In-Zn-O in the amorphous phase (In:Zn at. ratio 5:1), O atom (bonded to 3 In and 1 Zn; 2.78 Å from the defect) at an O vacancy holding one H (charge +1; as H on metal; the missing O was bonded to 3 In and 1 Zn; nearest metals In at 2.0 Å, Zn at 2.5 Å, In at 2.6 Å, In at 2.8 Å and In at 3.0 Å)
functional: LAK on r2SCAN geometries
remark: such values missed their lab check; a learned potential made the glass
C_Q(¹⁷O): 3.81 MHz

Ga-Zn-O in the amorphous phase (Ga:Zn at. ratio 1:2), Ga atom (neighbours O at 1.81, 1.84 and 1.99 Å; nearest metal Zn at 2.68 Å; 1.67 Å from the defect) with the most spin in its sphere at an O vacancy holding one H (charge 0; as H on metal; the missing O was bonded to 3 Ga; nearest metals Ga at 1.7 Å, Ga at 1.9 Å, Ga at 2.1 Å, Zn at 2.6 Å and Zn at 3.4 Å)
functional: DFT (r2SCAN)
remark: not checked against measurements; a learned potential made the glass; it may ionize in a larger cell; this method's Ga and In couplings were 30 to 70% too small in two measured radicals; the isotropic part lacks core polarization; this form is never the stable one in HSE06
⁶⁹Ga Fermi-contact hyperfine constant: 2124 MHz
⁶⁹Ga hyperfine tensor eigenvalue closest to zero: 2054 MHz
⁶⁹Ga hyperfine principal value (intermediate in magnitude): 2058 MHz
gallium-69 principal hyperfine parameter A of largest magnitude: 2258 MHz

otherwise unpassivated Al<sub>0.25</sub>Ga<sub>0.75</sub>N(10-10) surface, reaction H* + H* → H2(g) (recombinative desorption) at two bonded surface atoms (Ga-H and N-H), 1.29 nm² surface cell
functional: rev-vdW-DF2//r2SCAN+rVV10
remark: r2SCAN+rVV10 missed its lab check on barriers; one random arrangement of the alloy
energy barrier: 2.41 eV
reverse activation energy from the adsorbed products: 0.74 eV

PtAl in P2<sub>1</sub>3, self-supporting film (orientation (100), thickness 1.46 nm), at 300 K, transport along the less conducting in-plane <100> axis, 12 atomic layers thick, two Al/Pt surfaces each cut 0.92 Å above the adjacent Al/Pt layer
functional: PBEsol + non-self-consistent spin-orbit coupling on rescaled r2SCAN geometries
remark: not checked against measurements
conductance per unit width in the ballistic limit: 4.57 G₀/nm
ballistic conductance normalised to cross-sectional area: 0.242 ×10¹⁵ S/m²
ballistic conductance per area normalized to the bulk value: 1.23
relative conductivity σ/σ<sub>bulk</sub> (constant-τ approximation, same τ for both): 1.21

bond scission of adsorbed MoI<sub>2</sub> that gives MoI* and I* on molybdenum (321)
functional: harmonic transition-state theory on r2SCAN+rVV10//rev-vdW-DF2
remark: the same calculation in rev-vdW-DF2 missed its lab check on barriers; DFT didn't follow the whole path
base-10 logarithm of the forward reaction rate constant in s⁻¹ at 200 °C: 9.1
base-10 logarithm of the forward reaction rate constant in s⁻¹ at 300 °C: 9.7
base-10 logarithm of the forward reaction rate constant in s⁻¹ at 400 °C: 10.0
log10 of the reverse rate constant in s⁻¹ at 300 °C, per site at unit coverages: 10.2

dihafnium silicide in I4/mcm
functional: TASK
remark: not checked against measurements
specific Sharvin conductance, (001) plane: 0.497 ×10¹⁵ S/m²
specific Sharvin conductance, (100) plane: 0.260 ×10¹⁵ S/m²
specific Sharvin conductance, (110) plane: 0.253 ×10¹⁵ S/m²
specific Sharvin conductance, (101) plane: 0.436 ×10¹⁵ S/m²
specific Sharvin conductance, (111) plane: 0.397 ×10¹⁵ S/m²
ballistic conductance per area, mean over all planes: 0.358 ×10¹⁵ S/m²

reaction 1/2 [RhCl(CO)2]2(g) + 1/4 Si2H6(g) → Rh(s) + 1/2 SiCl2(g) + 2 CO(g) + 3/4 H2(g)
functional: ωB97M(2) with measured sublimation enthalpies
remark: the same calculation in ωB97M-V missed its lab check
reaction enthalpy at 298 K: 1.02 eV

gaseous MoCl2(CO)3⁺, doublet, cation of: tricarbonyldichloromolybdenum
functional: B2GP-PLYP-D3(BJ)//ωB97X-D3(BJ)
electronic energy of the quartet relative to the doublet: 0.51 eV

substitutional N at the O site in amorphous InGaZnO<sub>4</sub> quenched at 3 K/ps, at the oxygen site bound to gallium at 1.84 and 1.86 Å and to indium at 2.20 Å before defect formation
functional: hybrid DFT (HSE06)
remark: a learned potential made the glass; not checked against measurements, and a related check on crystals missed; a single hole may be bound too weakly; one site in one model; includes a lasting rearrangement of the glass
transition level ε(+/0) measured down from the CBM: 1.25 eV
transition level ε(+/0) measured from the VBM: 1.48 eV

unsupported 8-cation-layer Hf<sub>0.5</sub>Zr<sub>0.5</sub>O<sub>2</sub> (010) slab cleaved from the centrosymmetric orthorhombic Pbcn phase, indices in the a, b, c = 4.9, 5.7, 5.2 Å setting, Hf/Zr alternating plane by plane, adsorbate-free
functional: HSE06 on r2SCAN+rVV10 geometries
remark: this method missed its lab check; the k-mesh can miss a band edge
E<sub>vac</sub> − E<sub>VBM</sub>(bulk) on the side with the higher vacuum level: 8.82 eV
bulk-referenced IP of the surface with the lower vacuum energy: 8.36 eV

chlorine adsorption system on fcc iridium (111) with one adsorbed atom per cell, surface cell area 102 Å²
functional: PBEsol + spin-orbit coupling + Boltzmann transport
remark: the same calculation in r2SCAN missed its lab check
diffuse scattering fraction 1 - p (0 for specular scattering): 0.639
(ρ<sub>film</sub> − ρ<sub>0</sub>)·t/2 for a thick film with two identical surfaces: 3.98 μΩ cm nm
diffuse-scattering cross-section of a single defect: 14.7 Å²
defect-induced increase in the resistivity-thickness product, scaled to a defect density of 1 nm⁻²: 0.92 μΩ cm nm

4H-SiC in P63mc, interstitial Si, net spin 1 μB at charge +1 and 0 μB at charge 0
functional: HSE06 + one-dimensional multiphonon theory
remark: a lower state was found; one charge is never the lowest (negative U); other routes probably dominate; such values missed their lab check badly, and real capture can be far faster
direct multiphonon electron capture cross-section at 300 K, charge state +1: 5.7e-18 cm²
direct multiphonon electron capture cross-section at 150 K, charge state +1: 7.2e-18 cm²
direct multiphonon electron capture cross-section at 450 K, charge state +1: 7.9e-18 cm²
nonradiative electron capture coefficient at 300 K, direct multiphonon emission, for a center initially in charge state +1: 1.1e-10 cm³/s
thermal activation energy of σ<sub>n</sub> near 300 K, electron capture at q = +1: 0.01 eV